Compound; Symmetry; Method; ΔEf [eV/atom]
Li3Ga2N3; P3m1, trigonal; HSE06; -0.50